Calculated properties

Within DFT-r2SCAN, the recoil ejection of F from the surface of fluorinated monoclinic HfO2(-111), with 18.3 F per nm² (kick 25° from the outward normal at a random open azimuth to the F atom, which has 1 F-Hf bond to the surface and is outermost, 1.31 nm² cell at 0 K) (remark: on a coarse k-mesh that may miss the band edges) is found to have a theoretical slab band gap before the recoil of 5.45 eV.
Within DFT-r2SCAN, the recoil ejection of Cl from the surface of rearranged amorphous SiO2 with OH, then modified by adding 2.8 HCl per nm² (kick along the outward normal to the Cl atom, which has no covalent bonds to the surface and lies 0.25 Å below the highest atom, 1.45 nm² cell at 0 K) (remark: a learned potential made the glass; on a coarse k-mesh that may miss the band edges) is found to have a theoretical slab band gap before the recoil of 6.04 eV.